DFT results

Formula & Space group & Functional & Static ε_r \\
\hline
AlNaSeS & #9 & r2SCAN+rVV10 & 7.6 \\
GaLa3O6 & #36 & DFT-HSE06 & 17.2 \\